Computed values

Task: estimate the r²SCAN+rVV10 result for a surface Ta atom (bonded to 10 Ta, and to In of the adsorbate; level with the adsorbate-free surface's top heavy atom; one of 3 alike) beside reacted InMe3 (split into CH3In (on Ta) and 2 × CH3 (on Ta)) on bare (110)-oriented tantalum surface (θ = 0.81 nm⁻²) (remark: other products may be lower).
Answer: shortest bond length Ta-Ta 2.78 Å, longest bond length Ta-Ta 3.41 Å and bond length Ta-In (to the adsorbate) 2.94 Å